Compound & Symmetry & System & Functional & Remark & Result \\
\hline
Rh(O₂CH)⁻(g) → Rh(g) + O₂CH⁻(g) & - & - & ωB97M-V//ωB97X-D3(BJ) & not checked against measurements; a ground state's spin is unsure; an atom's spin-orbit lowering may be too small & E_diss at 0 K 1.36 eV \\
single Al-for-Rh substitution in the uppermost atomic plane of Rh(111) & - & - & r2SCAN+rVV10 on rescaled rev-vdW-DF2 geometries & the same calculation in rev-vdW-DF2 missed its lab check on pure metals; the slab may have a lower magnetic state & substitution energy of Al for Rh relative to bulk Al and bulk Rh -2.17 eV; solute segregation energy (zero at the corresponding site 4.3 Å deep, negative where this site is more stable) -0.42 eV \\
an isolated pair of neutral He and Na atoms & - & lowest electronic state found & scalar-relativistic r2SCAN & - & energy of the second-lowest electron configuration found relative to the lowest at r = 0.05 Å 0.33 eV; energy of the second-lowest electron configuration found relative to the lowest at r = 0.07 Å 0.59 eV; energy of the second-lowest electron configuration found relative to the lowest at r = 0.1 Å 0.94 eV; energy of the second-lowest electron configuration found relative to the lowest at r = 0.3 Å 0.91 eV; energy of the second-lowest electron configuration found relative to the lowest at r = 0.35 Å 0.82 eV; energy of the second-lowest electron configuration found relative to the lowest at r = 0.4 Å 0.77 eV \\
reaction Mo(PhEt)* → Mo* + PhEt* on Mo(111) & - & PhEt: ethylbenzene & optB88-vdW//rev-vdW-DF2 & the same calculation in rev-vdW-DF2 missed its lab check; no saddle, as the path falls straight to the products & ΔE_max of the proposed path vs. adsorbed reactant 0.72 eV \\
the gas-phase protolysis SiBr4 + HI → SiBr3I + HBr & - & - & ωB97X-D3(BJ) & - & Si-I distance (new bond, first product) 2.39 Å; Mayer bond order of the new Si-I bond in the first product 1.25; charge on Si in the first product from Hirshfeld population analysis 0.23 e; interatomic distance R(H-Br) of the newly created bond in the second product 1.42 Å; Mayer bond order of the second product's new hydrogen–bromine bond 0.99 \\
wurtzite AlN co-doped with Mg (16.7% of cation sites) and Si (16.7% of cation sites) & - & (0001) film at +3% biaxial strain, one quasi-random Al32Mg8Si8N48 cell, single domain & r2SCAN+rVV10 & not checked against measurements & piezoelectric stress coefficient e33 2.09 C/m2; piezoelectric stress coefficient e31 -0.41 C/m2; piezoelectric stress coefficient e15 -0.10 C/m2; piezoelectric stress constant e31,f of a clamped thin film -1.23 C/m2 \\
amorphous InGaZnO4 & - & O atom (bonded to 1 In, 2 Ga and 1 Zn; to 1 In and 2 Ga without the defect; 3.48 Å from the defect) at an O vacancy holding two H (charge +2; as one H on metal and a hydroxyl; the missing O was bonded to 1 In and 2 Ga; nearest metals Ga at 1.9 Å, Ga at 2.1 Å, In at 2.3 Å, Zn at 2.9 Å and Zn at 3.1 Å) & r2SCAN & such values missed their lab check; a learned potential made the glass; includes a lasting rearrangement of the glass & C_Q (e²qQ/h) of ¹⁷O 4.21 MHz; quadrupole asymmetry parameter η 0.15 \\
unsupported 8-cation-layer (011) slab cleaved from ferroelectric o-ZrO₂ (Pca21) & - & polar axis c, at -3% biaxial strain, bare, faces named by its polarization as cut & r2SCAN+rVV10 & not checked against measurements; the film left that phase as it relaxed, and what it became depends on the search & CN_eff (cation layer 1 from the polarization's positive face) 5.8; CN_eff (cation layer 2 from the polarization's positive face) 6.7; CN_eff (cation layer 3 from the polarization's positive face) 6.5; CN_eff (cation layer 4 from the polarization's positive face) 6.6; CN_eff (cation layer 5 from the polarization's positive face) 6.6; CN_eff (cation layer 6 from the polarization's positive face) 6.5 \\
Ni_5 cluster on monolayer WSe₂ & - & lowest form found, unreacted with the surface & rev-vdW-DF2 & the same calculation in r2SCAN+rVV10 missed its lab check; rests on an intact structure that is metastable against reacting with the surface & energy per atom to break the cluster up completely into isolated adatoms on the surface 0.22 eV; energy to remove one atom from the cluster as an isolated adatom 0.46 eV; per-atom energy with the bulk metal as zero 1.87 eV; fragmentation energy into adsorbed clusters of 3 and 2 atoms 0.73 eV \\
Ru & P6₃/mmc, #194 & vacancy-mediated migration of Al, on Ru's site, paired with a vacancy of Ru & optB86b-vdW on r2SCAN geometries & the same calculation in r2SCAN missed its lab check on differences between solutes & activation energy of diffusion with equilibrium vacancies 4.75 eV; activation energy of diffusion at a fixed vacancy concentration 1.82 eV \\
W(110) at a terrace loading of 5.3 Cl/nm² & - & etch step *WCl4 + *Cl → WCl5(g) (the W is an adatom, and takes Cl from the terrace), 1.13 nm² cell & r2SCAN+rVV10 & - & QTAIM charge of the reacting Cl atom in the transition state -0.58 e \\
GaN in the zinc blende structure with zinc occupying 18.8% of the cation sites and compensating vacancies at 6.25% of the nitrogen sites & - & stress-free, one quasi-random Ga39Zn9N45 cell & LDA & not checked against measurements & ΔE vs. wurtzite (B4) 27.0 meV per formula unit \\
elementary step Ti(CH₃CH(CH₂)CH₃)I3* → TiI₃* + CH₃CH(CH₂)CH₃* over γ-TiAl(110) with Al termination & - & - & harmonic transition-state theory on r2SCAN+rVV10//rev-vdW-DF2 & the same calculation in rev-vdW-DF2 missed its lab check on barriers; the slab's lower magnetic state isn't used & log10(k_f/s⁻¹) at 200 °C 8.6; log10(k_f/s⁻¹) at 300 °C 9.3; log10(k_f/s⁻¹) at 400 °C 9.8; log10 of the reverse reaction rate per site in s⁻¹ at unit coverages and 300 °C 8.8 \\
SiH₃SiH₂/NiSi(111) adsorption system (Ni/Si-terminated, precovered with 2.6 Si atoms nm⁻²) & - & 1.16 nm² cell & r2SCAN+rVV10//rev-vdW-DF2 & the same calculation in rev-vdW-DF2 missed its lab check on clean surfaces & ΔE_f [SiH₄(g)/H₂(g) reference] -0.76 eV; change in adsorption energy relative to the clean surface (positive = weaker binding) 0.31 eV \\
Ni & Fm3̄m, #225 & C trapped at a vacancy, ferromagnetic, C next to 6 Ni, including the vacancy's formation, C taken from diamond & PBEsol on rescaled RPBE geometries & not checked against measurements & solution energy E_sol excluding zero-point energy 2.06 eV \\
wurtzite GaN with In on 16.7% of the cation sites & - & (0001) film at +1% biaxial strain, one quasi-random Ga40In8N48 cell, single domain & PBEsol & not checked against measurements & piezoelectric stress coefficient e33 0.96 C/m2; piezoelectric stress coefficient e31 -0.37 C/m2; piezoelectric stress coefficient e15 -0.27 C/m2; piezoelectric stress constant e31,f of a clamped thin film -0.63 C/m2 \\
amorphous Si₃N₄ surface with 4.3 NH₂ and 4.3 NH groups per nm² & - & Cl atom (bonded to Cl, and to N of the surface) of intact adsorbed Cl2, coverage 0.86 per nm² & r2SCAN on r2SCAN+rVV10 geometries & one small patch, and a learned potential made the glass; the surface is metastable, as it has a lower form & ground-state partial charge on Cl from Bader analysis -0.02 e \\
Mo2N (fcc metal with ordered N in half of its octahedral holes)(001) / hcp Ru(0001) junction & - & listed from the bottom up, matched at 6:17 surface cells, strained by up to 1.8%, each crystal's close-packed rows turned from the last one's by 4° & RPBE & the same calculation in r2SCAN missed its lab check; an idealized interface & work of adhesion of Ru on Mo₂N 2.87 J/m^2 \\
Ta(NtBu)(NEtMe)3 adsorbed on bare Cu(111) & - & coverage 0.67 per nm², intact & r2SCAN+rVV10 & this method missed its lab check & binding energy to the surface (negative if bound) -2.05 eV \\
Hf–O bond cleavage in Hf(OH)₃-OHf(OH)₃ (a cluster model of HfO₂) by OH⁻ in aqueous solution & - & no further explicit waters, etchant at 1 mol/L, hydrolysis & r2SCAN-D4/SMD//B3LYP-D4 & this method missed its lab check; includes the metal's uptake of water; the metal may hold too few waters; with so few waters the separated reactants lie too high, so the etchant seems too reactive; forms with a further bridge, which can be much lower, were left out & relative Gibbs energy of the pre-reactive complex (25 °C, separated reactants as zero) -100.9 kJ/mol; ΔG_TS relative to the free reactants for Hf–O bond scission at 25 °C -11.3 kJ/mol; relative free energy of the product complex (PC) at 25 °C, with the sum of the isolated reactants set to zero -15.3 kJ/mol \\
gas-phase reaction Si(NiPr2)(OMe)3 → Si(OMe)3 + NiPr2 & - & - & a collision-limit estimate on CCSD(T)//PBE0-D3(BJ) & not checked against measurements & log10(k∞,max/s⁻¹) at 200 °C -26.2; log10(k∞,max/s⁻¹) at 300 °C -18.0; log10(k∞,max/s⁻¹) at 400 °C -12.3 \\
m-HfO₂ & - & vacancy on O's site, fourfold O site, charge +2, no free-carrier scattering, averaged over directions & HSE06 (partly with r2SCAN force constants) + T-matrix and Boltzmann transport & the same calculation in r2SCAN missed its lab check on dopants that give free carriers; the defect's scattering is probably a little low; the host's anharmonic force constants fit less well than usual; a lower structure may have been missed; this charge state may not be the stable one & 300 K lattice thermal conductivity at a defect density of 1E17 cm-3 13.1 W/m·K; phonon thermal conductivity at 300 K and a defect density of 1 × 10¹⁸ cm⁻³ 13.0 W/m·K; κ_L at 300 K with 1 × 10¹⁹ defects/cm³ 12.6 W/m·K; 300 K lattice thermal conductivity at a defect density of 1E20 cm-3 10.1 W/m·K; lattice thermal conductivity (LTC) with 1 × 10^21 defects/cm^3 at T = 300 K 5.21 W/m·K \\
amorphous In-Zn oxide (In:Zn = 1:3) & - & H on metal at an O vacancy holding one H (charge -1; with two electrons trapped on metals) & LAK on r2SCAN geometries & such values missed their lab check, which had only other elements; a learned potential made the glass; most sites may ionize in a larger cell; some sites include a lasting rearrangement of the glass; most sites are probably less stable than at charge +1 & site-averaged ²H NMR quadrupolar coupling magnitude C_Q (9 sites) 0.067 MHz; ²H C_Q magnitude (min. of 9 sites) 0.042 MHz; ²H nuclear quadrupole coupling constant C_Q (absolute value, maximum over 9 sites) 0.085 MHz; standard deviation (1σ) of the magnitude of the ²H quadrupolar coupling constant C_Q over 9 sites 0.013 MHz; size of the quadrupole coupling C_Q of ²H (mean over the 4 sites where it's bonded to 1 In and 1 Zn) 0.072 MHz; size of the quadrupole coupling C_Q of ²H (mean over the 4 sites where it's bonded to 2 Zn) 0.064 MHz \\
wurtzite ZnO & P63mc & N on O's site next to a vacancy of Zn, charge 0, spin 1/2, about C1 symmetry, nucleus: Zn with 4 O at 1.94 to 2.06 Å, 2.89 Å from the atom with the most spin & HSE06 & this charge is never the stable one; the isotropic part lacks core polarization & smallest-magnitude principal value of the ⁶⁷Zn hyperfine tensor -0.18 MHz; middle ⁶⁷Zn A-tensor principal value (ordered by magnitude) -0.46 MHz; ⁶⁷Zn principal hyperfine coupling constant (largest in magnitude) 1.85 MHz \\